DFT results

Calculations on Cl4Hg3MnTe2 in C2/m, No. 12 with r²SCAN+rVV10 yield a ρ_calc of 6.26 g/cm3, an E_hull (compound itself excluded from the hull) of 22 meV/atom and a cohesion energy of 2.46 eV atom⁻¹. With r2SCAN, we obtain for In8La2Rh in P4/mmm, No. 123 (NM calculation) a ρ_calc of 7.78 g/cm3, a cohesion energy of 3.54 eV atom⁻¹ and an electronic density of states at the Fermi level N(EF) of 0.39 per eV per atom. With r2SCAN, we obtain for F6NaRb2Zr in I4/mmm, No. 139 a ρ_calc of 3.98 g/cm3, an E_hull (compound itself excluded from the hull) of 70 meV/atom and a cohesion energy of 4.65 eV atom⁻¹. Calculations on TlSe-type InKS2 with r²SCAN+rVV10 yield a ρ_calc of 3.64 g/cm3, an E_hull (compound itself excluded from the hull) of 9 meV/atom and a cohesion energy of 3.58 eV atom⁻¹. With r²SCAN+rVV10, we obtain for K2Te7 in R-3c, No. 167 a ρ_calc of 4.87 g/cm3, an E_hull (compound itself excluded from the hull) of 57 meV/atom and a cohesion energy of 2.58 eV atom⁻¹. With r²SCAN+U, we obtain for Cl4CoRb in I4_1/a, No. 88 a ρ_calc of 2.56 g/cm3 and an E_hull (compound itself excluded from the hull) of 62 meV/atom. With r²SCAN+rVV10, we obtain for Pr5S6Th3 in R-3m, No. 166 (NM calculation) a ρ_calc of 7.10 g/cm3 and an electronic density of states at the Fermi level N(EF) of 1.036 per eV per atom. Calculations on B3RuY in Cmcm, No. 63 (NM calculation) with PBE yield a ρ_calc of 6.52 g/cm3, a cohesion energy of 6.35 eV atom⁻¹ and an electronic density of states at the Fermi level N(EF) of 0.42 per eV per atom.